{"formula": "orthorhombic Te3Se", "sg": "Cmmm, orthorhombic", "xc": "r2SCAN+rVV10", "resistivity times mean free path along worst axis [×10⁻¹⁶ Ω m²]": 7.16}